{"formula": "amorphous InGaZnO4", "case": "O atom (bonded to 2 Ga and 1 Zn; 3.06 Å from the defect) at interstitial H (charge -1; as H on metal; nearest metals Ga at 1.7 Å, Zn at 1.7 Å, Ga at 3.0 Å, In at 3.3 Å and Ga at 3.4 Å)", "xc": "DFT (r2SCAN)", "remark": "such values missed their lab check; a learned potential made the glass; the structure isn't a minimum in HSE06; usually not the lowest form at this charge; the sign means little, as η is near 1", "¹⁷O C_Q [MHz]": 3.33, "quadrupole asymmetry parameter η": 0.96}
{"formula": "AlH2Cl(a) → AlHCl(a) + H(a) on IrAl(110)-Al/Ir", "xc": "rev-vdW-DF2", "remark": "this method puts whole depositions too far uphill; a bond is so stretched that an adsorbate may be little more than its pieces", "reaction energy with each species adsorbed separately [eV]": -0.25}
{"formula": "third transition state for Si–N bond cleavage by aqueous HF2⁻ in the silicon nitride cluster model Si(OH)3-NHSiF3", "case": "3 further explicit waters, etchant at 1 mol/L, associative path; at this point: 2 H transfers", "xc": "B3LYP-D4/C-PCM", "internuclear distance of the scissile Si–N bond to the leaving group [Å]": 1.929, "imaginary frequency magnitude [cm^-1]": 1016}
{"formula": "non-crystalline In–Ga–Zn oxide with [In]:[Ga]:[Zn] = 2:1:1", "case": "O atom (bonded to 2 In and 2 Zn at 1.97 to 2.32 Å), quenched structure 3, no defects", "xc": "HSE06 on r2SCAN geometries", "remark": "such values missed their lab check; a learned potential made the glass", "¹⁷O C_Q [MHz]": 1.37}